SevenNet-0 (machine-learned potential) gives Ru2CoNiSi8 in R-3m, no. 166 a ΔEf of -0.41 eV/atom. DFT (PBEsol) gives Sc3InAl2N6 in P3m1 a ΔEf of -1.37 eV/atom. DFT (r2SCAN) predicts that TiNbRu4Al2 in R-3m, no. 166 (remark: doubtful: it includes the strain energy of another functional's geometry) has a ΔEf of -0.80 eV/atom. r2SCAN+rVV10 predicts that TaNb2N3 in C2/m, no. 12 (remark: doubtful: it includes the strain energy of another functional's geometry) has a ΔEf of -1.41 eV/atom. DFT (PBEsol) gives ScPb2SbO6 in P4/mmm a ΔEf of -1.91 eV/atom. PET-OMAD-S (machine-learned potential) predicts that half-Heusler ScAuSn in F-43m has a ΔEf of -0.83 eV/atom. PET-OMAD-S (machine-learned potential) gives Ag2CuSb in Pmn21, no. 31 a ΔEf of 0.08 eV/atom. PBE+D3 predicts that Mg4Zn3O7 in Cm, no. 8 (remark: doubtful: it includes the strain energy of another functional's geometry) has a ΔEf of -2.15 eV/atom. DFT-LDA predicts that Ta2WN3 in R32, no. 155 has a ΔEf of -1.21 eV/atom. MACE-MPA-0 (machine-learned potential) gives pyrochlore Lu2Zr2O7 in Fd-3m, no. 227 a ΔEf of -3.57 eV/atom. MACE-MPA-0 (machine-learned potential) gives AuInO2 in P3m1, no. 156 a ΔEf of -0.61 eV/atom. DFT (PBEsol) gives ScBiAl2O6 in R3 (remark: doubtful: it includes the strain energy of another functional's geometry) a ΔEf of -2.74 eV/atom. DFT (PBEsol) predicts that AlB2-type CaSi2 in P6/mmm has a ΔEf of -0.36 eV/atom. Measurements on CaSi2 (R-3m) find a formation enthalpy of -151 kJ/mol. vdW-DF-cx predicts that CaCdO2 in P4/mmm, no. 123 has a ΔEf of -2.03 eV/atom. DFT-LDA predicts that SrSnBr4 in P4/nmm, no. 129 (remark: doubtful: it includes the strain energy of another functional's geometry) has a ΔEf of -1.61 eV/atom. rev-vdW-DF2 predicts that VMoSeTe3 in P3m1 has a ΔEf of -0.36 eV/atom. DFT (PBE) predicts that Ru4Ge3C in R3, no. 146 (remark: doubtful: it includes the strain energy of another functional's geometry) has a ΔEf of 0.07 eV/atom. DFT (PBEsol) predicts that Ga2Te5 in I4/m has a ΔEf of -0.21 eV/atom. MACE-MPA-0 (machine-learned potential) gives SiZrTa2O8 in P-4m2, no. 115 a ΔEf of -2.67 eV/atom. DFT (r2SCAN) predicts that cubic perovskite barium ruthenate in Pm-3m, no. 221 has a ΔEf of -2.06 eV/atom. optB88-vdW gives cubic perovskite LAO a ΔEf of -3.67 eV/atom. When La2Al2O6 (R-3c) is measured, the formation enthalpy is -3588 kJ/mol (298 K). DFT (r2SCAN) gives Pt3Ni4 in C2/m, no. 12 (ferromagnetic) (remark: doubtful: it includes the strain energy of another functional's geometry) a ΔEf of -0.06 eV/atom. SevenNet-0 (machine-learned potential) gives IrNiGeSi in P4mm a ΔEf of -0.41 eV/atom. RPBE predicts that HfSiO4 (hafnium orthosilicate) in Cmmm, no. 65 (remark: doubtful: it includes the strain energy of another functional's geometry) has a ΔEf of -2.59 eV/atom. Experiment gives HfSiO4 (hafnon (zircon structure), I41/amd) a formation enthalpy of -2050.6 kJ/mol, or -3.5422 eV/atom (298 K, drop solution calorimetry). DFT (PBEsol) gives Cd6Mg2S3Se5 in R3m, no. 160 a ΔEf of -0.70 eV/atom. DFT (PBEsol) gives trigonal LN a ΔEf of -2.65 eV/atom. When it is measured, the formation enthalpy is -1338 kJ/mol. DFT-LDA gives FeNiO2 in Fd-3m, no. 227 (remark: not the ground state; doubtful: it includes the strain energy of another functional's geometry) a ΔEf of -0.89 eV/atom. vdW-DF gives Ag5CoSn2 in Pmm2, no. 25 a ΔEf of 0.20 eV/atom. DFT (PBEsol) predicts that SrSc2HfO6 in Pmc21, no. 26 has a ΔEf of -3.43 eV/atom. DFT (r2SCAN) gives NbWHf2O8 in Cm, no. 8 (remark: doubtful) a ΔEf of -2.96 eV/atom. DFT-LDA predicts that NbWO4 in Cmmm, no. 65 (remark: doubtful: it includes the strain energy of another functional's geometry) has a ΔEf of -2.73 eV/atom. PET-OMAD-S (machine-learned potential) predicts that Sn3C5 in P-43m, no. 215 has a ΔEf of 1.06 eV/atom.